According to HSE06, Bi2O2S [No. 58] (at a pressure of 3 GPa) (remark: doubtful: the cell's symmetry or starting geometry may have kept it from a lower structure) has a calculated bandgap energy of 1.55 eV. According to M06-2X, ordered Ga0.125Al0.875P0.25As0.75 [No. 6] (+1% isotropic strain within the (100) plane) has a calculated bandgap energy of 4.10 eV. At the PBEsol+D3 level, SnP2O6F2 [P-3] shows a calculated bandgap energy of 4.65 eV. At the HSE06 level, ZnCd2SSe2 [No. 36] (+2.4% [100] uniaxial strain) shows a calculated bandgap energy of 1.97 eV. At the vdW-DF-cx level, ordered InTe0.5Se0.5 [No. 69] (-1.5% isotropic strain within the (010) plane) shows a calculated bandgap energy of 0.00 eV. According to PBEsol, CuRh8 [No. 139] (at a pressure of 8 GPa) has a calculated bandgap energy of 0.00 eV. At the HSE06 level, MnGeS4 [No. 12] (remark: doubtful) shows a calculated bandgap energy of 0.23 eV. At the HSE06 level, ordered Cs0.5Rb0.5VN2 [No. 216] (-3.6% isotropic strain within the (001) plane) shows a calculated bandgap energy of 1.22 eV. According to AM05, Rh2MnGa [Fm-3m] has a calculated bandgap energy of 0.00 eV. At the PBE0 level, ordered SnS1.5Se0.25Te0.25 [No. 160] (+1.8% [11-20]/[0001] shear strain) shows a calculated bandgap energy of 1.71 eV. At the HSE06 level, Au3La3AsP2H3 [No. 146] shows a calculated bandgap energy of 0.65 eV. At the HSE06 level, PbFeCu [No. 129] shows a calculated bandgap energy of 0.00 eV. At the PBEsol+DMFT level, CaIrNi [Imma] shows a calculated bandgap energy of 0.00 eV. According to revTPSS, Mo2TaSi2C5 [No. 156] has a calculated bandgap energy of 0.00 eV. According to B3LYP, TiSiC2 [No. 186] has a calculated bandgap energy of 2.10 eV. According to evGW0@r²SCAN, C20H20S2 [No. 2] (at a pressure of 1 GPa) has a calculated bandgap energy of 4.57 eV. According to PBEsol+DMFT, Au2Fe3 [No. 123] has a calculated bandgap energy of 0.00 eV. According to PBEsol, Bi3La4Te [No. 69] has a calculated bandgap energy of 0.00 eV. At the HSE06 level, SbAlB2P4 [P3m1] shows a calculated bandgap energy of 0.00 eV. According to GW (G0W0 from PBE), ordered Sn0.25Ge0.75Se0.75Te0.25 [No. 6] (+2.4% isotropic strain within the (001) plane) has a calculated bandgap energy of 1.06 eV. At the OFR2 level, MgIrSrBa [No. 160] (under biaxial strain of +2.4% in the (0001) plane, other dimensions fixed) shows a calculated bandgap energy of 0.00 eV. At the DD-r²SCANH level, VSn2Al3Ca3O14 [No. 150] shows a calculated bandgap energy of 4.12 eV. At the HSE06 level, In2CuMnS4 [Amm2] shows a calculated bandgap energy of 0.00 eV. At the HISS level, W2Au [C2/m] shows a calculated bandgap energy of 0.00 eV.